DFT results

TM predicts that MnFe$_4$ (C2/m, No. 12) has an average DOS within approximately ±0.2 eV of the Fermi level of 0.791 states/eV per atom, a spin polarization P close to the Fermi level of 41.31 % and a max. atomic spin moment m$_s$ of 2.194 μB.

rev-vdW-DF2 gives FeTaTe$_3$ (P2$_1$/m, No. 11) (magnetic ordering: ferromagnetic) an average DOS within approximately ±0.2 eV of the Fermi level of 0.543 states/eV per atom, a spin polarization P close to the Fermi level of 8.84 % and a max. atomic spin moment m$_s$ of 1.966 μB.

SCAN+rVV10 gives Sr$_3$Cd$_2$O$_5$ (Immm, No. 71) (in the unit cell of Sr$_3$Cu$_2$O$_5$) an average DOS within approximately ±0.2 eV of the Fermi level of 0.144 states/eV per atom.

HSE06 predicts that Ge$_2$Te$_3$ (P-31m, No. 162) (+1% axial strain in the [0001] direction) has an average DOS within approximately ±0.2 eV of the Fermi level of 0.304 states/eV per atom.

r2SCAN predicts that Zr$_5$NiZn$_4$ (P4/mmm, No. 123) (+1.6% isotropic strain within the (001) plane) (remark: doubtful: the average over energy may be far from the value at the Fermi level itself, and can even change the other way) has an average DOS within approximately ±0.2 eV of the Fermi level of 0.724 states/eV per atom.

MS-PBEl gives V$_2$CoSn (Immm, No. 71) an average DOS within approximately ±0.2 eV of the Fermi level of 0.925 states/eV per atom and an average Fermi velocity of 2.906 10⁵ m/s.

vdW-DF2 predicts that NiMoCl$_6$ (R-3, No. 148) has an average DOS within approximately ±0.2 eV of the Fermi level of 0.497 states/eV per atom and a max. atomic spin moment m$_s$ of 1.434 μB.

HLE17 gives CoNi$_2$CuSn$_4$ (P3m1, No. 156) an average DOS within approximately ±0.2 eV of the Fermi level of 0.583 states/eV per atom.